Computed values

4H-SiC [P63mc], Cd on Si's site, 4H polytype, hexagonal (h) Si site, charge +1, 3 unpaired electrons, no free-carrier scattering, averaged over directions
functional: HSE06 (partly with r²SCAN force constants) + T-matrix and Boltzmann transport
remark: the same calculation in r2SCAN missed its lab check on dopants that give free carriers; the defect's scattering is probably a little low; leaves out scattering by the defect's spin or reorientation; rough, as it's largely extrapolated to long waves; from a small supercell, whose images affect the defect strongly
κ_L at 300 K with 1 × 10²¹ defects/cm³: 50.4 W/mK

rhombohedral indium gallium zinc oxide [R3m, #160], niobium dopant on an indium site, ordered model, charge +2, no free-carrier scattering, 1e20 defects/cm³
functional: HSE06 (partly with r²SCAN force constants) + T-matrix and Boltzmann transport
remark: the same calculation in r2SCAN missed its lab check on dopants that give free carriers; the defect's scattering is probably a little low; the change in the bonds probably reaches beyond the atoms calculated; the real, disordered material conducts heat much less well
phonon thermal conductivity parallel to the c-axis at T = 300 K: 14.8 W/mK